{"compound": "monoclinic Mo₃Ga₃Si₂As (201̄) surface", "space_group": "C2", "method": "DFT (r2SCAN)", "non-dissociative H₂ adsorption energy with the r2SCAN functional [eV]": -0.66}
{"compound": "In3SbAsP", "space_group": "Cm", "method": "r2SCAN+rVV10", "ρ_calc [g/cm3]": 5.42, "E_compound − E_competing phases [meV atom⁻¹]": 22, "E_coh per atom [eV atom⁻¹]": 3.17}
{"compound": "ThOs2P2", "space_group": "P4/nmm", "method": "DFT (r2SCAN)", "ρ_calc [g/cm3]": 13.38, "E_compound − E_competing phases [meV atom⁻¹]": 34, "E_coh per atom [eV atom⁻¹]": 6.67, "D(E_F) [per eV per atom]": 0.49}
{"compound": "GdCu8Mg3AlSi3Te4Se12", "space_group": "Pm", "method": "DFT (r2SCAN)", "remark": "the magnetic order is undecided", "net magnetic moment μ [μB per atom]": 0.22}
{"compound": "tetragonal Al₂PI₂Cl", "space_group": "I4̄2d", "method": "DFT (r2SCAN)", "net magnetic moment μ [μB per atom]": 0.00}
{"compound": "orthorhombic TiGa₂₃Al₈Sb₃₂", "space_group": "Cmm2", "method": "r2SCAN+rVV10", "volume [Å3/atom]": 28.8}
{"compound": "Ti2WAl", "space_group": "Fm-3m", "system": "(210) surface", "method": "DFT (r2SCAN)", "surface energy [J m⁻²]": 2.53}
{"compound": "Sr6Cd2As2Te5", "space_group": "R-3m", "method": "r2SCAN+rVV10", "incompressibility [GPa]": 41}
{"compound": "X2-Y2SiO5", "space_group": "C2/c", "system": "(001) surface", "method": "DFT (r2SCAN)", "remark": "on (001), next to O and Y", "E_a(H₂(g) dissociative adsorption, r2SCAN) [eV]": 0.17, "r²SCAN barrier height ΔE‡ for dissociating adsorbed H₂ [eV]": 0.34, "energy of the H₂ dissociation transition state with the r2SCAN functional [eV]": 0.17, "r2SCAN final-state (FS) energy of H₂ split into neighbouring adsorbates [eV]": -0.28}
{"compound": "tetragonal CuInPb₂ (207) surface", "space_group": "P4/nmm", "method": "DFT (r2SCAN)", "surface energy [J m⁻²]": 0.37}
{"compound": "tetragonal NaPaO₃", "space_group": "P4/nmm", "method": "r2SCAN+rVV10", "formation energy from the elements [eV atom⁻¹]": -3.28}
{"compound": "orthorhombic HoPd₂Si", "space_group": "Pnma", "method": "DFT (r2SCAN)", "formation energy from the elements [eV atom⁻¹]": -1.03}